| Formula | Space group | Case | Method | MFA antiferromagnetic transition temperature T_N by energy-mapping analysis [K] | Curie-Weiss temperature from energy mapping [K] | Spin-wave bandwidth from exchange constants fitted to magnetic orderings [meV] | Magnon speed from a fit to the energies of magnetic configurations [km s⁻¹] |
|---|---|---|---|---|---|---|---|
| Y2MnFeO6 | P21/c, #14 | transition: Néel | r2SCAN+U fit to orders | 326 | -353 | 43 | 15.1 |